Calculated properties

formula  space group  case  functional  result
CuAu-ordered In0.5Ga0.5P  -  -  B3LYP, of the electrons alone, at long wavelengths  birefringence Δn 0.013; optical index n 3.095
barium gold phosphide BaAu2P4  Fddd, no. 70  -  r2SCAN  ΔEf -0.6 eV atom⁻¹
calcium-ferrite-type CaGa2O4  Pnma  -  HSE06  theoretical energy gap 5.2 eV
GdTiO3  Pnma  -  r2SCAN+rVV10  modulus of rigidity 82 GPa; Young modulus 217 GPa
bismuth magnesium oxide Bi3MgO6  R-3, no. 148  -  r2SCAN  crystal density 8.18 g/cc; decomposition energy (negative if stable) 109 meV per atom; cohesive energy per atom 4.02 eV atom⁻¹; DOS(EF) 0.31 per eV per atom
thulium ruthenium germanide Tm3Ru2Ge3  Cmcm, no. 63  gap: HSE06, wavelength: 365, period: 100, width: 30, height: 150  Meep, on PBEsol  365 nm extinction ratio as a wire-grid polarizer 29.5 dB; pass-axis transmittance of the wire grid at 365 nm 65 %
barium bismuth oxide BaBi2O6  P-31m, no. 162  -  HSE06  ΔEf -1.3 eV atom⁻¹
Bi2O2BrCl  P4mm, no. 99  -  r2SCAN+D4  ΔEf -1.4 eV atom⁻¹